We ran r2SCAN on ordered MgSnAs1.5P0.5 (space group C2, monoclinic) and found that its lattice thermal conductivity along the a axis at 300 K from the Boltzmann transport equation with r2SCAN is 13.81 W/m-K, its lattice thermal cond. κ_latt ∥ b (T = 300 K, r2SCAN, Boltzmann eq.) is 12.34 W/m-K, its r2SCAN BTE lattice thermal conductivity along c at 300 K is 11.85 W/m-K, its phonon MFP at 50% of cumulative κ_L at 300 K from the Boltzmann transport equation with r2SCAN is 215.2 nm, its isotope-pure κ_ph at T = 300 K, averaged over directions (BTE, r2SCAN) is 13.03 W/m-K and its four-phonon scattering fraction for heat-carrying modes at 300 K from the Boltzmann transport equation with r2SCAN is 8.6 %.
We ran r²SCAN, from the Fermi surface on ZrHf2Si2 (space group P4/mbm, tetragonal) and found that its ⟨ω_p⟩ is 3.71 eV.